Calculations on Ca₇Mn₈Si₁₇O₄₈ (space group P1) with r2SCAN+U (remark: the magnetic order is undecided) yield a net spin moment of 0.12 Bohr magnetons per atom.
Calculations on (H₃O)Cd(HCl)BrClF (space group C2/m) with r2SCAN+rVV10 yield a net spin moment of 0.00 Bohr magnetons per atom.
Calculations on Sc₂HfCo₄Ge₂Si₂ (space group Immm) with r2SCAN yield a net spin moment of 0.00 Bohr magnetons per atom.
Calculations on LiMn₅N₆ (space group C2/m) with r2SCAN yield a net spin moment of 0.00 Bohr magnetons per atom.
With r2SCAN, we obtain for Th₂HSe (space group P4/nmm) a net spin moment of 0.00 Bohr magnetons per atom.
With PBEsol, we obtain for Sc₃Cu₂ZnN (space group Fd-3m) a net spin moment of 0.00 Bohr magnetons per atom.
Calculations on Ni₄GaSi₇ (space group I-42m) with r2SCAN yield a net spin moment of 0.00 Bohr magnetons per atom.
Calculations on Li₂Zr₃Ta₂C₄N₂ (space group R-3m) with r2SCAN yield a net spin moment of 0.00 Bohr magnetons per atom.